Task: estimate the r2SCAN+rVV10 result for an S atom (in ClOS; bonded to O and Cl, and to O of the surface) of reacted SOCl2 (split into ClOS (on O and Zr) and Cl (on Zr)) on bare m-ZrO2(-111) surface (adsorbed at a surface density of 0.75 × 10¹⁴ per cm²) (remark: other products may be lower).
Answer: bond length S-O 1.46 Å, bond length S-Cl 2.38 Å, bond length S-O (to the surface) 1.52 Å and height above the adsorbate-free surface's top heavy atom 1.4 Å

Q: What does HSE06 at r2SCAN's lattice give for a Zn monovacancy next to S on the O site (V_Zn–S_O) in wurtzite zinc oxide (space group P63mc) (q = 0, point group Cs)?
A: The bond length S-O (at the defect) is 1.726 Å.